First-principles data

1. amorphous SiO2 with 4.1 OH per nm², reaction [C7H17NO2Si]H* + Ru(EtCp)2 → [C7H17NO2Si]Ru(EtCp)* + EtCpH (Ru(EtCp)2 = bis(ethylcyclopentadienyl)ruthenium) at a full inhibitor layer of (3-aminopropyl)triethoxysilane (bound by APTES + H* → SiC7H18NO2* + C2H6O; 1.4 per nm²), 1.45 nm² cell, gas at 10 Pa: transition-state theory on optB88-vdW//r2SCAN+rVV10 (remark: not checked against measurements; an unconfirmed saddle; one patch of a glass that a learned potential made; the slab has a lower form; with estimated vibrations) log10 k_fwd (k_fwd in s⁻¹, adsorbed reactant) at 250 °C -12.0